First-principles data

With transition-state theory on ωB97M-V//r2SCAN+rVV10, we obtain for the reaction [C4H10O3P]H* + HfI4 → [C4H10O3P]HfI3* + HI at a full inhibitor layer of butylphosphonic acid (bound by BuPO3H2 + OH* → PC4H10O3* + H2O; 3.3 per nm²) on amorphous HfO2 with 6.7 OH per nm² (1.19 nm² cell, gas at 10 Pa) (remark: not checked against measurements; from a constrained structure, not a true saddle; one patch of a glass that a learned potential made; the top may be a constrained point on the way into the layer; with estimated vibrations) a log10 of the back-reaction rate constant in s⁻¹ at 250 °C of 3.3.

With optB88-vdW//r2SCAN+rVV10, we obtain for the reaction [C4H9S]* + SiH3(NSi2H6) → NSi2H6* + [C4H9S]SiH3 at a full inhibitor layer of butanethiol (bound by BuSH → C4H9S* + ½ H2; 5.6 per nm²) on bare TiN(100) (1.78 nm² cell) (remark: not checked against measurements; from a constrained structure, not a true saddle; the reference layer relaxed to a lower form) a TS energy relative to separated reactants of 4.35 eV and an activation barrier from the adsorbed state of 4.82 eV.